First-principles data

Sr4Mg3Al (P4/mmm) | r²SCAN | density of states within about 0.4 eV of the Fermi level 0.739 states/eV per atom
Ir2PbY5 (Fmmm), neutral missing Ir atom (site 2 of 2), supercell size: 32 atoms | r²SCAN | density of states within about 0.4 eV of the Fermi level 0.902 states/eV per atom
AuCa2Ga (Fm-3m), neutral missing Ga atom, supercell size: 32 atoms | r²SCAN | density of states within about 0.4 eV of the Fermi level 0.545 states/eV per atom
Ga7Pt2Sc (Fmmm), Si on the Ga site (12-fold site), on 1 of 21 sublattice sites | r²SCAN | density of states within about 0.4 eV of the Fermi level 0.259 states/eV per atom
Cu2LaMgSi2 (C2/m), Ag on the Cu site, on 1 of 8 sublattice sites | SOGGA11 | density of states within about 0.4 eV of the Fermi level 0.369 states/eV per atom
Ca2CuPt3 (R-3m), neutral missing Ca atom, supercell size: 24 atoms | r²SCAN | density of states within about 0.4 eV of the Fermi level 0.451 states/eV per atom
CsCu4S3 (P4/mmm), Mn on the Cu site, on 1 of 16 sublattice sites | HSEsol | density of states within about 0.4 eV of the Fermi level 0.288 states/eV per atom | spin polarisation near the Fermi level 26.67 % | net spin moment of the cell 3.099 μB | largest spin moment on one atom 4.208 μB
NbNi5 (F-43m) | EV93 | density of states within about 0.4 eV of the Fermi level 1.000 states/eV per atom